Simulation summary

## In2BiSbTe4 (space group P2/m), neutral In antisite on the Bi site (InBi), vs. pure elements, 32 atoms/cell
HSE06 results
remark: doubtful: it includes the strain energy of another functional's geometry
energy of formation: -0.2 eV

## Ca2Pd6Sn (space group P-3m1), (0001) surface plane, slab thickness = 17.9 Å
LDA results
electronic density of states near the Fermi level (within about 0.2 eV): 0.364 states/eV per atom

## ordered Ga0.5Al0.5BP2 (space group Cm), (010) surface plane, slab thickness = 8.7 Å
PET-OMat-S (machine-learned potential) results
specific surface energy: 0.8 J m-2

## ordered Zr0.5Ti0.5I2, Ta dopant on a Zr site (TaZr) in a sheet, site fraction 1/6
HISS results
remark: doubtful
calculated widest DOS gap near the Fermi level EF: 1.138 eV
calculated energy gap between occupied and unoccupied states: 1.138 eV

## Hf3ZrSe6Te2 (space group Cm), sheet, 2 layers
HISS+SOC results
E_vac − E_CBM: 4.9 eV

## YAuCuIn (space group F-43m), (110) surface, 7.1 Å film
r2SCAN results
electronic density of states near the Fermi level (within about 0.2 eV): 0.536 states/eV per atom

## CaCoMnGe2 (space group I-4m2), (100) surface plane, slab thickness = 3.9 Å
PBEsol+SOC results
specific surface energy: 1.4 J m-2

## CuIn3 (space group P21/m), (010) surface, 15.8 Å film
HSEsol results
calculated Eg: 0.0 eV